HSE06 ΔSCF on r²SCAN geometries gives an O atom (neighbours Ga at 2.00 Å (which has 6 O), In at 2.17 Å (4 O), In at 2.21 Å (5 O), Ga at 2.23 Å (4 O); 2.57 Å from the defect) at an O vacancy holding one H (charge +1; as H on metal; the missing O was bonded to 2 In and 1 Ga; nearest metals Ga at 1.9 Å, In at 2.1 Å, In at 2.7 Å, In at 3.5 Å and In at 3.6 Å) in amorphous-phase InGaZnO4 (remark: not checked against measurements; a learned potential made the glass; without the cell's charged background, about 0.2 eV higher per unit of positive charge) a core-level O 1s binding-energy shift (relative to its element's mean in the defect-free film) of -0.51 eV.